At the RPBE level, the bcc Mo(110) / 3 atomic planes of Ta-terminated rock-salt TaN(111) / CsCl-type NiAl(110) junction (bottom-up layer order, 6:5:4 surface meshes in the common cell, largest strain 3.6%, in-plane misorientation of close-packed rows 19° between layers 1 and 2 and 25° between layers 2 and 3) (remark: the same calculation in r2SCAN missed its lab check; an idealized interface) shows a work of adhesion W<sub>ad</sub> between the bottom Mo layer and the TaN of 4.39 J m-2 and a W<sub>a</sub>, TaN/overlying NiAl interface of 3.39 J m-2. At the r2SCAN on r2SCAN+rVV10 geometries level, the reaction Si-O + HF → Si-F + H-O of one molecule with one Si-O bond in Si<sub>32</sub>C<sub>16</sub>O<sub>48</sub>H<sub>32</sub> model of organosilicate glass (SiCOH) in which one bridge in four is CH<sub>2</sub> (one representative site, d(Si–O) = 1.63 Å, ∠Si–O–Si = 144°, attacked Si bound to 4 O, leaving O to 2 Si) (remark: barely checked against measurements; the glass is a bond-switching model; probably about 0.2 eV too low, to judge by coupled cluster on molecules; the highest of 2 saddles) shows an E<sub>TS</sub> (vs. free gas + empty glass) of 1.16 eV and an activation energy E<sub>a</sub> from the lowest-energy pre-reaction state at the bond of 1.56 eV. At the DD-r2SCAN level, Ge in an interstitial position in Si (spin state with total moment 0 μB for defect charge +2 and 1 μB for defect charge +1) (remark: one charge is never the lowest (negative U); from an extrapolated curve; such barriers missed their lab check, and real ones can be far lower) shows a Marcus activation energy for electron capture by the defect in charge state +2 of 0.04 eV and a Marcus hole-capture barrier, q = +1 of 0.37 eV. According to ωB97X-D3(BJ), the gas-phase IrCl(CO)<sub>3</sub>···AlH<sub>3</sub> adduct formed prior to ligand exchange to IrH(CO)<sub>3</sub> and AlH<sub>2</sub>Cl (in the singlet electronic state) has an Al-Cl bond distance (bond that forms during the reaction) of 3.85 Å and an Al-Cl Mayer bond order (bond formed by the reaction) of 0.03. At the binary-encounter-Bethe (BEB) theory on Hartree-Fock orbitals with an ωB97M-V threshold level, gaseous Ru(OMe)2 (name: dimethoxoruthenium) (remark: not checked against measurements; Hartree-Fock's electronic state may differ from DFT's) shows a total ionization cross section at an incident electron energy of 10 eV of 0.113 Å², a total ionization cross section at an incident electron energy of 12 eV of 0.495 Å², a total ionization cross section at an incident electron energy of 15 eV of 1.63 Å², a total ionization cross section at an incident electron energy of 20 eV of 4.28 Å², a total ionization cross section at an incident electron energy of 30 eV of 8.49 Å² and a total ionization cross section at an incident electron energy of 50 eV of 12.3 Å². At the PBE0-D3(BJ)//ωB97X-D3(BJ) level, the gas-phase dissociative ionization e⁻ + BH(NH3) → B(NH3)⁺ + H + 2 e⁻ (remark: not checked against measurements; a ground state's spin is unsure) shows a thermodynamic energy threshold E<sub>thr</sub> at 0 K of 9.55 eV. At the DFT-r2SCAN level, wurtzite AlN co-doped with Mg (4.17% of cation sites) and Hf (4.17% of cation sites) (zero stress, single Al<sub>44</sub>Mg<sub>2</sub>Hf<sub>2</sub>N<sub>48</sub> SQS, lowest-energy unconstrained switching path found, 48 f.u. reversed) (remark: not checked against measurements) shows an activation barrier for ferroelectric switching of 83.4 meV per formula unit. According to PBEsol ΔSCF on r2SCAN+rVV10 geometries, a C atom (bonded to 2 H, C and Ga; one of 3 alike) of intact adsorbed GaEt3 on amorphous InGaZnO<sub>4</sub> with 6.9 OH groups/nm² (coverage = 0.86/nm2) (remark: not checked against measurements; one small patch, and a learned potential made the glass; the surface is metastable, as it has a lower form) has a core-level C 1s binding-energy shift (relative to C bonded to 2 H, C and Ga in gaseous GaEt3) of -1.40 eV. At the r2SCAN ΔSCF on r2SCAN+rVV10 geometries level, a C atom (in C4H12N2Si; bonded to 3 H and N; C-N 1.46 Å; one of 2 alike) of reacted SiH2(NMe2)2 (split into C4H12N2Si (on O and Ru) and 2 × H (on Ru)) on Ru(0001)-(2×2) with 0.25 ML of O in hcp sites (coverage = 0.99/nm2) (remark: not checked against measurements; other products may be lower; the hole is probably overscreened in this small cell) shows a core-level C 1s binding-energy shift (relative to C bonded to 3 H and N in gaseous SiH2(NMe2)2, after adding the adsorbate-free surface's work function) of -0.67 eV and a final-state (screening) part of the C 1s shift (relative to C bonded to 3 H and N in gaseous SiH2(NMe2)2, after adding the adsorbate-free surface's work function) of -1.45 eV. At the HISS level, a Si dangling bond (backed by two Si and one Ge, a model of the Pb1 centre) near the interface of SiO<sub>2</sub> on Si<sub>0.75</sub>Ge<sub>0.25</sub>(001) coherently strained to Si (1.0 Å into the Si0.75Ge0.25 from interface 1, total charge +1, reaction: Si-H + H on an anion → bare Si + H2) (remark: one path at one site in one model; the H2 is bound to the site; the reactants have a lower arrangement; the same calculation in HSE06 missed its lab check) shows an E<sub>IS</sub> relative to isolated DB⁰ + H<sub>2</sub>(g) + h⁺ at the Si<sub>0.75</sub>Ge<sub>0.25</sub> VBM of -0.07 eV. At the DFT-r2SCAN level, an O atom (bonded to 1 In, 1 Ga and 1 Zn; 3.37 Å from the defect) at interstitial H (charge -1; as a hydroxyl; nearest metals In at 2.6 Å, In at 2.7 Å, Zn at 2.8 Å, Ga at 2.8 Å and Zn at 3.2 Å) in amorphous InGaZnO_x (In/Ga/Zn molar ratio 2/1/1) (remark: not checked against measurements; a learned potential made the glass; it may ionize in a larger cell; metals trap two of the electrons, and in HSE06 such forms are almost never as stable as charge +1; without the cell's charged background, about 0.2 eV higher per unit of positive charge; with the core hole its sign may differ) shows an initial-state O 1s core-level shift (CLS) from the mean O binding energy in the defect-free film of -0.61 eV and an O 1s BE shift (initial state only, same atom, defective minus pristine) of -0.33 eV. At the LAK on r2SCAN geometries level, a Zn atom (neighbours O at 1.96, 1.96, 2.14, 2.25 and 2.45 Å; H at 2.00 Å; nearest metal Zn at 2.74 Å; 2.0 Å from the defect) at interstitial H (charge 0; as H on metal; nearest metals Zn at 1.7 Å, Zn at 2.0 Å, Zn at 2.2 Å, Zn at 2.7 Å and Zn at 2.8 Å) in amorphous indium zinc oxide with an atomic In:Zn ratio of 1:3 (remark: a learned potential made the glass; the structure isn't a minimum in HSE06; this form is never the stable one in HSE06) shows an atomic s spin population ρ<sub>s</sub> in the PAW sphere of -0.006 electrons, a p component of the local spin magnetization in the PAW sphere of -0.001 electrons and a d-projected spin population within the atomic PAW sphere of 0.015 electrons. According to DFT-PBEsol, perovskite SrTiO<sub>3</sub> with 1 Ti replaced by Hf in a supercell of 4 formula units ((001) thin film at an equibiaxial strain of +2%, P1 phase, pseudocubic coordinates with a ≤ b, single-domain response at fixed strain and 0 K) (remark: the same calculation in r2SCAN+rVV10 missed its lab check; for one orientation of the dopants; the cell is polar, so this may be a frozen ferroelectric's response; omits the quantum motion that keeps real SrTiO3 non-polar) has a lowest principal value of the static dielectric constant κ of 51.0, a second-largest eigenvalue of the total (electronic + ionic) dielectric tensor of 65.1 and a largest principal component of the total (electronic + ionic) static dielectric tensor of 78.2. According to RPBE//rev-vdW-DF2, the reaction SiClOH* → SiOH* + Cl* on Si-terminated tetragonal MoSi2(112) has a forward activation barrier from the adsorbed reactant of 0.37 eV. According to scalar-relativistic PBE0, an isolated pair of neutral Cr and Mo atoms (lowest electronic state found, relative to the separate atoms) (remark: not checked against measurements) has an interaction energy at a separation of 2 Å of -0.883 eV. At the ωB97X-D3(BJ) level, gaseous WO(OH)⁻ (triplet, anion of: hydroxooxotungsten) (remark: a ground state's spin is unsure) shows a vibrational zero-point energy of 0.396 eV. According to DD-PBE0 on HSE06 geometries, As on Si's site next to interstitial O in 4H-SiC (space group P63mc) (4H polytype, charge 0, spin 1/2, on the quasi-cubic site of Si, about C1 symmetry, nucleus: C with 4 Si at 1.88 to 1.90 Å, 3.52 Å from the atom with the most spin) (remark: this charge is never the stable one; probably depends on the cell's size) has an A<sub>iso</sub>(¹³C) of 35.5 MHz, a dipolar ¹³C hyperfine coupling constant T (A∥ = a<sub>iso</sub> + 2T) of 0.25 MHz and a site spin magnetisation (Voronoi-cell integration) of 0.007 electrons. According to PBEsol (partly with r2SCAN force constants) + T-matrix and Boltzmann transport, a substitutional F impurity in cubic diamond (C) (defects of charge +1, ignoring scattering from mobile carriers) (remark: the same calculation in r2SCAN missed its lab check on dopants that give free carriers; rough, as it's largely extrapolated to long waves; from a small supercell, whose images affect the defect strongly) has a phonon thermal conductivity at room temperature and a defect density of 1 × 10²¹ cm⁻³ of 222 W/mK. At the DD-RSH-CAM level, Si on Dy's site in Dy2O3 (space group Ia-3) (on the 24d site with 6 O neighbours at a mean 2.28 Å) (remark: the host's gap may be too wide; this method missed its lab check; 4f levels left out) shows a (+/0) donor level above the valence band of 5.77 eV and a (+/0) donor level below the conduction band of 0.96 eV. According to ωB97M-V/SMD//B3LYP-D4 with no outer waters, [Ru(C<sub>2</sub>H<sub>4</sub>NO<sub>2</sub>)(H<sub>2</sub>O)<sub>4</sub>]+ in water (octahedral, singlet, ligand bound by 1 amine N and 1 carboxyl O; ligand, in any protonation state: glycinate) has a Wiberg index of the ruthenium–carboxyl oxygen bond of 0.37, a Wiberg bond order between ruthenium and the ligand's amine nitrogen of 0.44, a lowest Ru–OH2 Wiberg bond index of 0.23 and a highest Wiberg bond index (WBI) between Ru and a coordinated water molecule of 0.28. According to DFT-r2SCAN, Al at the Rh Σ11 (113) symmetric tilt GB with [1-10] tilt axis (fcc) (areal solute density 1/0.84 nm⁻²) (remark: not checked against measurements) has an E<sub>seg</sub>^FS (substitutional site in bulk Rh → most stable site on either fracture surface, negative = bound) of -0.22 eV. According to HSE06 on r2SCAN geometries, Si3N4 (space group P63/m) (β-Si3N4-type structure, in tension along [0001], other stresses relaxed) (remark: the same calculation in r2SCAN missed its lab check) has an ideal tensile strength (ITS) estimate at the critical strain from r2SCAN of 59.8 GPa. At the ωB97M-V//ωB97X-D3(BJ) level, the reactant complex of the gas-phase abstraction Ni(tmeda)Cl2 + SiH3 → Ni(tmeda)Cl + SiH3Cl (doublet; tmeda: tetramethylethylenediamine) (remark: not checked against measurements) shows a H − H(separated reactants) at 298 K of -119.0 kJ/mol. At the ωB97M-V/SMD//B3LYP-D4 level, the aqueous cleavage of the Si-Si bond of SiHF-Si on an edge of a ten-atom cage cut from silicon and capped with H, as on a (100) face (a cluster model of silicon) by water (3 further explicit waters, in pure water, associative path) (remark: this method missed its lab check) shows a Gibbs energy change ΔG for forming the prereaction complex from the separated reactants at 25 °C of 22.6 kJ/mol, a first transition-state Gibbs energy referenced to infinitely separated reactants (silicon–oxygen bond formation and 2 hydrogen transfers, 25 °C) of 65.0 kJ/mol, a ΔG(INT1, adduct) at 25 °C relative to separated reactants of 57.7 kJ/mol, a Gibbs free energy ΔG at 25 °C of the second transition state, in which the Si–Si bond breaks, referenced to infinitely separated reactants of 72.9 kJ/mol, a Gibbs energy of the 2nd intermediate with respect to the infinitely separated reactants at 25 °C (bond ruptured, new group attached to the centre) of 64.6 kJ/mol and a free energy of the third transition state (2 hydrogen transfers) relative to the isolated reactants at 25 °C of 71.5 kJ/mol.